Computed values

Task: estimate the DFT (r2SCAN) result for Si25.3Ti8O66.7 glass (remark: a learned potential made the glass).
Answer: static dielectric constant 5.20

Q: What does DFT (r2SCAN) give for amorphous Hf52Y34Al14 oxide (remark: a learned potential made the glass)?
A: The static dielectric constant is 19.0.

Task: estimate the DFT (r2SCAN) result for Hf27.3Si6O66.7 glass (remark: a learned potential made the glass).
Answer: static dielectric constant 15.4

Task: estimate the DFT (r2SCAN) result for Ta17.6Ti12.8O69.6 glass (remark: a learned potential made the glass).
Answer: static dielectric constant 23.8

Task: estimate the DFT (r2SCAN) result for Ta19.5Hf5.9La5.6O69 glass (remark: a learned potential made the glass).
Answer: static dielectric constant 18.4

Task: estimate the DFT (r2SCAN) result for Hf21.4La18.3O40.4N19.9 glass (remark: a learned potential made the glass).
Answer: static dielectric constant 22.9

Q: What does DFT (r2SCAN) give for Ta21.4Si8.3O70.2 glass (remark: a learned potential made the glass)?
A: The static dielectric constant is 12.4.

Q: What does DFT (r2SCAN) give for Si31.1Zr5.1O46.6N17.2 glass (remark: a learned potential made the glass)?
A: The static dielectric constant is 7.03.

Task: estimate the DFT (r2SCAN) result for Zr27.9Sc6.5O65.6 glass (remark: a learned potential made the glass).
Answer: static dielectric constant 23.3

Q: What does DFT (r2SCAN) give for amorphous Si63Ba27Zr10 oxynitride with 22% N (remark: a learned potential made the glass)?
A: The static dielectric constant is 9.72.

Task: estimate the DFT (r2SCAN) result for amorphous B66P19Si15 oxide (remark: a learned potential made the glass).
Answer: static dielectric constant 3.87

Task: estimate the DFT (r2SCAN) result for Al15.1Hf11.8Zr9O64.2 glass (remark: a learned potential made the glass).
Answer: static dielectric constant 15.6

Task: estimate the DFT (r2SCAN) result for Al19.6Si7.7Y5.8La5.4O61.5 glass (remark: a learned potential made the glass).
Answer: static dielectric constant 11.0

Q: What does DFT (r2SCAN) give for Y19.8Zr9.5Al6.6Hf5.4O38.2N20.6 glass (remark: a learned potential made the glass)?
A: The static dielectric constant is 21.2.

Q: What does DFT (r2SCAN) give for amorphous Ge33Se34Te33 (remark: a learned potential made the glass)?
A: The static dielectric constant is 15.0.

Q: What does DFT (r2SCAN) give for amorphous Si84Ba6B5La5 oxynitride with 22% N (remark: a learned potential made the glass)?
A: The static dielectric constant is 6.67.

Q: What does DFT (r2SCAN) give for Sn11.4In11Al9.8Zn7O60.9 glass (remark: a learned potential made the glass)?
A: The static dielectric constant is 13.7.

Task: estimate the DFT (r2SCAN) result for Zr22.5Si9.2Mg2.4O65.9 glass (remark: a learned potential made the glass).
Answer: static dielectric constant 16.8

Q: What does DFT (r2SCAN) give for amorphous Hf40La36Zr24 oxynitride with 25% N (remark: a learned potential made the glass)?
A: The static dielectric constant is 24.7.

Q: What does DFT (r2SCAN) give for Si:H glass (65 at.% Si and 35 at.% H, 2.146 g/cc) (remark: a learned potential made the glass)?
A: The static dielectric constant is 12.9.

Task: estimate the DFT (r2SCAN) result for Si31.9B6.5O37.6N24 glass (remark: a learned potential made the glass).
Answer: static dielectric constant 5.02

Q: What does DFT (r2SCAN) give for Sn26.1Al8.7O65.2 glass (remark: a learned potential made the glass)?
A: The static dielectric constant is 13.0.

Q: What does DFT (r2SCAN) give for Ta15.4Zr10.5Hf4.9O69.2 glass (remark: a learned potential made the glass)?
A: The static dielectric constant is 19.5.

Q: What does DFT (r2SCAN) give for La20.6Ti16.2O63.2 glass (remark: a learned potential made the glass)?
A: The static dielectric constant is 22.9.

Task: estimate the DFT (r2SCAN) result for Hf22.3Ti6.5La5.5O65.8 glass (remark: a learned potential made the glass).
Answer: static dielectric constant 20.3

Task: estimate the DFT (r2SCAN) result for Sn14.8Ga14.1In8.1O63 glass (remark: a learned potential made the glass).
Answer: static dielectric constant 15.8

Q: What does DFT (r2SCAN) give for Hf11.8Zr11.4Y7.6Ti3.8O65.4 glass (remark: a learned potential made the glass)?
A: The static dielectric constant is 21.1.

Q: What does DFT (r2SCAN) give for amorphous In73Sn16Ga11 oxide (remark: a learned potential made the glass)?
A: The static dielectric constant is 16.5.

Task: estimate the DFT (r2SCAN) result for silicon-selenium glass (35 at.% Si and 65 at.% Se) (remark: a learned potential made the glass).
Answer: static dielectric constant 6.08

Q: What does DFT (r2SCAN) give for Ta19Hf7.2Si3.9O69.8 glass (remark: a learned potential made the glass)?
A: The static dielectric constant is 13.1.

Q: What does DFT (r2SCAN) give for amorphous Zr55Ti24La21 oxide (remark: a learned potential made the glass)?
A: The static dielectric constant is 24.8.

Q: What does DFT (r2SCAN) give for Zn23.8Sn10.4Ge4.6In2.9O58.2 glass (remark: a learned potential made the glass)?
A: The static dielectric constant is 14.1.